According to DFT-PBEsol, cobalt aluminide [Pm-3m] (biaxial tension, ε<sub>xx</sub> = ε<sub>yy</sub>, σ<sub>zz</sub> = 0, z ⊥ (110)) has a mean in-plane true stress (at 12% biaxial strain) of 24.2 GPa, a mean in-plane true stress (at 14% biaxial strain) of 24.1 GPa and a mean in-plane true stress (at 16% biaxial strain) of 23.0 GPa.